First-principles data

Within r2SCAN, an O atom (bonded to 1 In, 1 Ga and 1 Zn; to 1 In, 1 Ga and 2 Zn without the defect; 2.70 Å from the defect) at an O vacancy (charge +2; the missing O was bonded to 3 In and 1 Ga; nearest metals Ga at 2.1 Å, In at 2.4 Å, In at 2.4 Å, In at 2.6 Å and In at 3.1 Å) in low-density a-InGaZnO4 (ρ = 5.53 g/cm³) (remark: such values missed their lab check; a learned potential made the glass) is found to have a quadrupole coupling C_Q of ¹⁷O of 2.98 MHz and a field-gradient asymmetry η of 0.66.
An O atom (bonded to 3 In and 1 Zn at 2.04 to 2.11 Å) in amorphous mixed oxide of indium, gallium and zinc in the atomic proportions 2:1:1 (quenched sample no. 7, free of defects) was studied in LAK on r²SCAN geometries (remark: such values missed their lab check; a learned potential made the glass), where its quadrupole coupling C_Q of ¹⁷O equals -2.92 MHz.
An O atom (bonded to 3 In and 1 Zn; 2.96 Å from the defect) at an O vacancy holding one H (charge +1; as H on metal; the missing O was bonded to 1 In and 2 Ga; nearest metals Ga at 2.0 Å, In at 2.0 Å, Ga at 2.4 Å, Ga at 3.5 Å and Zn at 3.5 Å) in amorphous mixed oxide of indium, gallium and zinc in the atomic proportions 2:3:1 was studied in HSE06 on r²SCAN geometries (remark: such values missed their lab check; a learned potential made the glass), where its quadrupole coupling C_Q of ¹⁷O equals 1.31 MHz.
An O atom (bonded to 1 In, 1 Ga and 2 Zn; 3.12 Å from the defect) at interstitial H (charge +1; as a hydroxyl; nearest metals Zn at 2.3 Å, In at 2.4 Å, Ga at 2.5 Å, Zn at 2.7 Å and In at 3.0 Å) in amorphous In-Ga-Zn oxide (In:Ga:Zn = 4:2:3) was studied in HSE06 on r²SCAN geometries (remark: such values missed their lab check; a learned potential made the glass; includes a lasting rearrangement of the glass), where its quadrupole coupling C_Q of ¹⁷O equals 2.71 MHz.
An O atom (bonded to 2 In and 1 Ga at 1.86 to 2.32 Å) in amorphous mixed oxide of indium, gallium and zinc in the atomic proportions 10:1:1 (quenched sample no. 4, free of defects) was studied in LAK on r²SCAN geometries (remark: such values missed their lab check; a learned potential made the glass), where its quadrupole coupling C_Q of ¹⁷O equals 4.38 MHz.
Within HSE06 on r²SCAN geometries, an O atom (bonded to 3 In and 1 Ga; 3.51 Å from the defect) at an O vacancy holding one H (charge +1; as H on metal; the missing O was bonded to 1 In and 2 Ga; nearest metals Ga at 2.1 Å, Ga at 2.5 Å, In at 3.1 Å, Ga at 3.2 Å and Ga at 3.6 Å) in non-crystalline In-Ga oxide of metal composition In:Ga = 2:1 (remark: such values missed their lab check; a learned potential made the glass) is found to have a quadrupole coupling C_Q of ¹⁷O of 3.40 MHz.
An O atom (bonded to 2 In and 2 Zn at 1.98 to 2.27 Å) in amorphous In-Ga-Zn oxide (In:Ga:Zn = 5:1:6) (defect-free, quenched sample 4) was studied in HSE06 on r²SCAN geometries (remark: such values missed their lab check; a learned potential made the glass), where its quadrupole coupling C_Q of ¹⁷O equals 2.64 MHz.
An O atom (bonded to 3 In and 1 Zn; 3.26 Å from the defect) at interstitial H (charge -1; as a hydroxyl; nearest metals In at 2.5 Å, Zn at 2.7 Å, Zn at 2.7 Å, Zn at 2.7 Å and Zn at 2.7 Å) in amorphous mixed oxide of indium, gallium and zinc in the atomic proportions 1:1:4 was studied in r2SCAN (remark: such values missed their lab check; a learned potential made the glass; metals trap two of the electrons, and in HSE06 such forms are almost never as stable as charge +1; includes a lasting rearrangement of the glass), where its quadrupole coupling C_Q of ¹⁷O equals -1.69 MHz and its field-gradient asymmetry η equals 0.57.